Calculated properties

Mg$_{2}$MnCl$_{6}$, 2D slab
functional: r²SCAN+rVV10
electron affinity: 3.8 eV

(110) Cs$_{2}$LiFeCl$_{6}$ surface in Fm$\bar{3}$m, d$_{slab}$ = 10.6 Å
functional: DFT (PBEsol)
remark: not the ground state
electron affinity: 6.0 eV

HgSe in Pmmn, (100) surface, 10.8 Å film
functional: DFT (PBEsol)
electron affinity: 4.9 eV

(10$\bar{1}$1) WN$_{2}$ surface in P6$_{4}$22, d$_{slab}$ = 15.8 Å
functional: r²SCAN+D3(BJ)
electron affinity: 5.0 eV

Hf$_{3}$PtS$_{8}$ in P2/m, 2D slab, 2 ML
functional: r²SCAN+D3(BJ)
electron affinity: 5.1 eV

(100) LiSrBi surface in Pnma, d$_{slab}$ = 16.2 Å
functional: HSEsol
electron affinity: 3.1 eV

(100) K$_{2}$HOBr surface in P2$_{1}$/m, d$_{slab}$ = 19.0 Å
functional: PBE0@PBE
electron affinity: 0.5 eV

(010) Rb$_{2}$ZrCl$_{4}$Br$_{2}$ surface in C2/m, d$_{slab}$ = 7.2 Å
functional: HSEsol
electron affinity: 3.3 eV